Simulation summary

At the HSE06 on r²SCAN geometries level, an O atom (neighbours Ga at 1.80 Å (which has 3 O), Ga at 2.04 Å (5 O), Ga at 2.09 Å (5 O); 2.95 Å from the defect) at an O vacancy (charge +1; the missing O was bonded to 3 Ga and 1 Zn; nearest metals Ga at 1.6 Å, Ga at 1.9 Å, Zn at 2.6 Å, Ga at 2.8 Å and Ga at 3.6 Å) in amorphous Ga-Zn mixed oxide with a molar Ga-to-Zn ratio of 5:1 (remark: not checked against measurements; a learned potential made the glass; this form is never the stable one in HSE06) shows a ¹⁷O isotropic hfcc of -32.3 MHz, a ¹⁷O HFC tensor principal value of least magnitude of -10.0 MHz, a ¹⁷O hyperfine coupling Ayy (intermediate-magnitude principal value) of -10.8 MHz and a largest-magnitude principal value of the ¹⁷O hyperfine tensor of -76.1 MHz.

At the DFT-PBEsol level, a single tungsten adatom on Cu(111) whose surface layer is a quarter In (remark: not checked against measurements; the adatom is metastable, as it's lower once it enters or rearranges the surface; functionals disagree on its spin; the added element's arrangement is assumed) shows a lowest hopping diffusion barrier of 0.763 eV and an exchange-mechanism migration barrier of the adatom at the surface of 0.829 eV.

According to r²SCAN + a Boltzmann size-effect model, hexagonal ReB2 (averaged over orientations, single crystal with fully diffuse surfaces) (remark: not checked against measurements; its bulk resistivity comes from a calculation that missed its lab check) has a film resistivity ρ at t = 5 nm, T = 295 K of 23.4 μΩ·cm, a film resistivity ρ at t = 10 nm, T = 295 K of 16.6 μΩ·cm, a film resistivity ρ at t = 20 nm, T = 295 K of 12.9 μΩ·cm and a film resistivity ρ at t = 50 nm, T = 295 K of 10.7 μΩ·cm.

At the DFT-r2SCAN level, N on O's site in alpha-quartz SiO2 (P3221) (in its lowest form at each charge) (remark: not checked against measurements) shows an E(0/−1) - E_VBM of 2.90 eV, a pressure coefficient of the energy separation from the VBM up to the (0/-1) level of 9 meV/GPa and a pressure coefficient of the energy separation from the (0/-1) level up to the CBM of 84 meV/GPa.

According to HSE06-D3(BJ)//r²SCAN+rVV10, the reaction HfCpCl3 → Hf(C5H5)Cl2* + Cl* (HfCpCl3 = trichloro(cyclopentadienyl)hafnium) on hydroxylated m-ZrO2(-111) slab carrying 4.5 bridging OH per nm² (1.33 nm² cell) (remark: r2SCAN+rVV10 missed its lab check on barriers; includes a rearrangement of the surface) has a reaction barrier from the adsorbed state of 0.81 eV.

At the rev-vdW-DF2 level, Al(N(CH3)2)(C2H5)(ads) on Al3Ta(110) with outermost Al layer (remark: this method missed its lab check) shows an energy of formation from Al(s), CH4(g), NH3(g) and H2(g) of 1.43 eV.

At the B2GP-PLYP-D3(BJ)//ωB97X-D3(BJ) level, the gas-phase ion-pair formation e⁻ + TaF5(CO) → TaF4(CO)⁺ + F⁻ + e⁻ (remark: not checked against measurements) shows a 0 K thermochemical threshold energy of 9.85 eV.

According to rev-vdW-DF2, C6H6/Mo(321) (1.67 nm² cell) has a surface work function at 2.4 adsorbates/nm² of 3.54 eV and a mean Bader partial charge summed over each adsorbate, at 2.4 adsorbates per square nanometer of -1.07 e.

According to LC-ωPBE-D3(BJ)/SMD//B3LYP-D4, the aqueous oxidation of the Si-H bond of SiH(GeH3)2-H (a cluster model of SiGe) by H2O2 (3 further explicit waters, etchant at 1 mol/L, multistep oxidation) (remark: this method missed its lab check; the change with temperature is unreliable) has a log₁₀(k_TST/s⁻¹) per bond (80 °C, [etchant] = 1 M) of -13.1.

According to r²SCAN+rVV10, wurtzite Zn0.67Mg0.33O with Y on 8.33% of the cation sites and compensating vacancies on 4.17% of the cation sites (stress-free, one quasi-random Zn26Mg16Y4O48 cell) (remark: not checked against measurements) has a static dielectric constant perpendicular to c at fixed strain of 8.40 and a static dielectric constant parallel to c at constant strain, ε∥^S of 10.38.

At the RPBE//r²SCAN+rVV10 level, the reaction Ge2H6(g) + H* → GeH3* + GeH4(g) (exchange with a surface group; the molecule's Ge atom gives one of its own H atoms to the leaving group, and takes the surface's) at a surface Si atom on H-terminated Si(001)-(2×1) with one subsurface C atom directly below the reaction site (2.36 nm² cell) (remark: not checked against measurements) shows an energy barrier measured from the adsorbed state of 1.24 eV, a ΔETS with reactants at infinite separation as reference of 1.61 eV, a reverse reaction barrier relative to the adsorbed product state of 1.31 eV and an energetic span of the reaction path, desorption included (largest rise from any state to a later one) of 1.61 eV.

According to r²SCAN-D4//ωB97X-D3(BJ), the gas-phase dissociative ionization e⁻ + NHEt → CH2=NH⁺ + CH3 + 2 e⁻ (parent molecule: ethylaminyl radical) (remark: not checked against measurements) has a 0 K thermochemical threshold energy of 10.55 eV.

At the ωB97M-V/C-PCM//B3LYP-D4 level, the aqueous reaction H3PO4 + Y(OH)2(OY(OH)2(H2O))(H2O) → Y(OH)2(OP(O)(OH)2)(H2O) + Y(OH)3(H2O) (undissociated molecules at 1 mol/L in pure water, no explicit solvent) (remark: checked against only a few measurements) shows a Gibbs free energy of reaction at 25 °C of 11.5 kJ mol⁻¹.

According to LAK on r²SCAN geometries, an O atom (bonded to 1 In, 1 Ga and 1 Zn; 3.56 Å from the defect) at interstitial H (charge +1; as a hydroxyl; nearest metals Zn at 2.5 Å, Zn at 2.5 Å, In at 2.7 Å, Ga at 2.9 Å and Zn at 3.0 Å) in amorphous In-Ga-Zn oxide (In:Ga:Zn = 1:3:6) (remark: such values missed their lab check; a learned potential made the glass; the structure isn't a minimum in HSE06) has a ¹⁷O quadrupolar coupling constant C_Q of 5.15 MHz.

At the LC-ωPBE-D3(BJ)/SMD//B3LYP-D4 level, the reaction Si(OSiH3)F2-OSiH3 + HF + CH3COOH (aq, Si-O cleavage, SiO2 cluster model) (3 further explicit waters, etchant at 1 mol/L, its parts already together, associative path) (remark: this method missed its lab check) shows a G(reactant complex) − G(separated reactants) at 25 °C of 25.6 kJ mol⁻¹, a Gibbs free energy change at 25 °C from the separated reactants to transition state 1 (Si-F bond-forming step) of 41.0 kJ mol⁻¹, a Gibbs free energy of the intermediate (adduct) relative to the separated reactants at 25 °C of 15.6 kJ mol⁻¹ and a ΔGPC relative to isolated reactants (T = 25 °C) of 38.7 kJ mol⁻¹.

According to DFT-r2SCAN, an In atom (bonded to 6 O; to 5 O without the defect; 3.16 Å from the defect) at interstitial H (charge -1; as H on metal; nearest metals In at 1.8 Å, Ga at 2.4 Å, In at 2.6 Å, In at 3.2 Å and Zn at 3.4 Å) in amorphous In-Ga-Zn oxide (In:Ga:Zn = 2:1:1) (remark: not checked against measurements; a learned potential made the glass; usually not the lowest form at this charge; includes a lasting rearrangement of the glass; without the cell's charged background, about 0.2 eV higher per unit of positive charge; with the core hole its sign may differ) has an initial-state indium 1s core-electron binding energy minus its mean value in the film without defects of 0.39 eV and an initial-state chemical shift of the In 1s XPS binding energy from the same atom's defect-free value of 0.10 eV.

According to DFT-r2SCAN, a Zr_Ru center in Ru (remark: the same calculation in PBEsol missed its lab check) has a relaxation volume of 6.9 Å3, a formation energy sensitivity to equibiaxial tensile strain in the (001) plane, ∂E_form/∂ε of -168 meV/% and a formation energy change per unit tensile strain under [100] uniaxial stress of -62 meV/%.

According to r²SCAN+rVV10, Hf0.5Zr0.5O2, tetragonal, S.G. P42/nmc, 3.12% of cation sites occupied by Ce (stress-free, one quasi-random Zr16Hf15CeO64 cell) has an average QTAIM atomic charge of Ce of 2.42 e, an average QTAIM atomic charge of Hf of 2.74 e, an average QTAIM atomic charge of Zr of 2.70 e and an average QTAIM atomic charge of O of -1.35 e.

According to HISS, oxygen vacancy in amorphous In–Ga–Zn–O (In:Ga:Zn = 3:2:1) (mean over sites, Fermi level at the conduction band minimum, against ½O2) (remark: a learned potential made the glass; not checked against measurements) has an energy required to form the defect in charge state +2 of 4.09 eV.

According to optB88-vdW//rev-vdW-DF2, the reaction RuF3* → RuF2* + F* on Ru/Si-terminated CsCl-type RuSi(110) (remark: the same calculation in rev-vdW-DF2 missed its lab check) has a barrier height from the adsorbed reactant to the transition state of 0.22 eV.

According to scalar-relativistic CCSD(T), the Be + Na system (two neutral atoms in free space) (lowest electronic state found, relative to the separate atoms) (remark: not checked against measurements) has a two-body interaction energy at 1.2 Å separation of 8.902 eV, a two-body interaction energy at 1.3 Å separation of 7.004 eV, a two-body interaction energy at 1.4 Å separation of 5.579 eV, a two-body interaction energy at 1.5 Å separation of 4.448 eV, a two-body interaction energy at 1.6 Å separation of 3.528 eV and a two-body interaction energy at 1.8 Å separation of 2.176 eV.

According to r²SCAN with semicore states, an O atom (bonded to 2 In and 1 Zn at 1.89 to 2.08 Å) in amorphous In-Zn oxide (In:Zn = 5:1) (defect-free, quenched sample 2) (remark: such values missed their lab check; a learned potential made the glass) has a ¹⁷O quadrupolar coupling constant C_Q of -4.99 MHz.

At the DFT-r2SCAN level, an O atom (bonded to 2 In and 2 Zn; 2.82 Å from the defect) at an O vacancy holding one H (charge +1; as H on metal; the missing O was bonded to 1 In, 1 Ga and 2 Zn; nearest metals Ga at 1.8 Å, Zn at 2.0 Å, In at 2.1 Å, Zn at 2.7 Å and Zn at 3.0 Å) in amorphous In-Ga-Zn oxide (In:Ga:Zn = 5:1:6) (remark: not checked against measurements; a learned potential made the glass; without the cell's charged background, about 0.2 eV higher per unit of positive charge; with the core hole its sign may differ) shows an initial-state oxygen 1s core-electron binding energy minus its mean value in the film without defects of -0.14 eV and an initial-state chemical shift of the O 1s XPS binding energy from the same atom's defect-free value of 0.20 eV.

At the DFT (LDA) level, wurtzite AlN with 16.7% Ca and 16.7% Ti on the cation sublattice ((0001) film at +2% biaxial strain, one quasi-random Al32Ca8Ti8N48 cell) (remark: the same calculation in HSE06 missed its lab check) shows a computed VBM–CBM gap (counting any defect levels) of 1.33 eV.

At the r²SCAN on r²SCAN+rVV10 geometries level, a freestanding anatase (I41/amd) TiO2 (001) slab with 6 cation layers (2×2 cell, with 3 HCl taken up on each face per 57 Å² cell) (remark: not checked against measurements) shows a surface energy (mean of both faces, relative to the crystal and free HCl at 0 K) of 0.06 J/m² and an average adsorption energy E_ads per HCl molecule, referenced to the clean slab (negative if favourable) of -1.322 eV.

According to r²SCAN-D4//ωB97X-D3(BJ), the gas-phase dissociation PtMe → Pt + CH3 (remark: not checked against measurements; a ground state's spin is unsure) has a ΔE_diss(0 K) of 2.97 eV.

According to rev-vdW-DF2, the Al-terminated RuAl(100) surface with one Al atom at 2.8 Å depth replaced by Ge has a perpendicular height of germanium measured from the outermost atoms of the clean surface of -2.82 Å, an off-site displacement of Ge of 0.00 Å, a shortest Ge–Ru distance of 2.55 Å, a shortest Ge–Al distance of 2.86 Å, an AIM atomic charge q_Ge of 0.25 e and a maximum displacement of the host atoms of 0.05 Å.

According to HSE06 (partly with r²SCAN force constants) + T-matrix and Boltzmann transport, an Y_Ga center in monoclinic Ga2O3 (octahedral Ga site, neutral, 1e20 defects/cm³) (remark: the same calculation in r2SCAN missed its lab check) has a mean phonon-defect scattering rate at 1.5 THz (mass perturbation only) of 0.035 ns⁻¹, a mean phonon-defect scattering rate at 2 THz (mass perturbation only) of 0.14 ns⁻¹, a mean phonon-defect scattering rate at 3 THz (mass perturbation only) of 1.0 ns⁻¹, a mean phonon-defect scattering rate at 4 THz (mass perturbation only) of 6.9 ns⁻¹ and a mean phonon-defect scattering rate at 6 THz (mass perturbation only) of 4.8 ns⁻¹.

At the DFT-r2SCAN level, a Ge_La center in A-La2O3 (charge -1) (remark: such values missed their lab check, which had only other elements) shows an average change in lanthanum 3d binding energy from its perfect-crystal value for 2 atoms 3.4 Å from the defect center (initial-state approximation) of -0.02 eV, an average change in lanthanum 3d binding energy from its perfect-crystal value for 2 atoms 3.5 Å from the defect center (initial-state approximation) of -0.09 eV, an initial-state La 3d BE shift vs. pristine bulk (one atom, 3.8 Å from defect center) of 0.22 eV and an average change in lanthanum 3d binding energy from its perfect-crystal value for 2 atoms 3.9 Å from the defect center (initial-state approximation) of 0.08 eV.

At the PBEsol on r²SCAN+rVV10 geometries level, a slab model of the orthorhombic Pca21 Hf0.5Zr0.5O2 (011) surface (free-standing, 8 cation layers) (polar axis c, Hf and Zr in alternate planes, with 3 HCl taken up on each face per 37 Å² cell) (remark: not checked against measurements; includes the effect of the field from its faces' net charge; it may have no barrier to the lower form; rough, as the bare film leaves this phase; only metastable) shows an average adsorption energy E_ads per HCl molecule, referenced to the clean slab (negative if favourable) of -0.991 eV.

At the ωB97M-V//ωB97X-D3(BJ) level, the gas-phase reaction Al(CH3CH(CH3)O)(CH3)2 + Si(OH)3(Si(OH)3) → Al(Si(OH)3)(CH3)2 + Si(OH)3(OCH(CH3)2) (second reactant: a molecular model of an oxygen vacancy, which is an Si-Si bond; surface modeled: silica) (remark: not checked against measurements; another of the model's groups binds in the highest saddle, which may lie too low) shows a relative enthalpy ΔH of the singlet TS in step 2 of 2 at 298 K (separated reactants as zero) of -39.5 kJ mol⁻¹.

At the ωB97M-V/SMD//B3LYP-D4 level, the aqueous cleavage of the Si-N bond of Si(NH2)3-NHSiH3 (a cluster model of silicon nitride) by H3PO4 (3 further explicit waters, etchant at 1 mol/L, associative path) (remark: this method missed its lab check; the change with temperature is unreliable; probably overstates the barrier, as another protonated group would leave first; ωB97M-V's Si-N barriers are far below those from measured etch rates) shows a Gibbs free energy of activation ΔG‡ at 80 °C for the greatest climb from the reactants or any previously reached minimum of 57.9 kJ mol⁻¹, a log₁₀(k_TST/s⁻¹) per bond (80 °C, [etchant] = 1 M) of 4.3, a Gibbs free energy of activation ΔG‡ at 160 °C for the greatest climb from the reactants or any previously reached minimum of 59.4 kJ mol⁻¹ and a log₁₀(k_TST/s⁻¹) per bond (160 °C, [etchant] = 1 M) of 5.8.